First-principles data

triclinic As6CdGe3MgZn in P1 | PET-OMat-S (machine-learned potential) | K0: 52 GPa
tetragonal BaInOSr2 in P4/mmm | SOGGA | K0: 40 GPa
LiFeTi2O6 in R3 | MACE-MPA-0 (machine-learned potential) (remark: not the ground state) | K0: 135 GPa
Li3Au3HF5 in Cm | SevenNet-l3i5+D3(BJ) (machine-learned potential) | K0: 65 GPa